Task: estimate the r2SCAN+rVV10 result for the reaction SiCl2(g) + Cl* → SiCl3* (insertion in a surface bond) at a surface Si atom on Cl-covered pseudomorphic Si$_{0.5}$Ge$_{0.5}$(001)-2×1 with the in-plane lattice of Si, film strain −2.0% (in-plane supercell area 2.36 nm²) (remark: one random arrangement of the alloy).
Answer: difference in zero-point energy between the transition state and the adsorbed state 0.00 eV, ZPE(TS) − ZPE(separated reactants) 0.02 eV, zero-point vibrational contribution to ΔE$_{ads}$ in the pre-reaction state 0.02 eV and zero-point correction to ΔE$_{rxn}$, from the separated reactants to the product 0.07 eV